First-principles data

compound; case; functional; remark; ¹⁷O C_Q [MHz]
low-density a-InGaZnO4 (ρ = 4.75 g/cm³); "O atom (bonded to 1 In, 1 Ga and 1 Zn; 3.31 Å from the defect) at an O vacancy (charge +2; the missing O was bonded to 2 In and 1 Ga; nearest metals In at 2.1 Å, In at 2.3 Å, Ga at 2.7 Å, Ga at 3.3 Å and Ga at 3.9 Å)"; HSE06 on r2SCAN geometries; "such values missed their lab check; a learned potential made the glass"; 4.76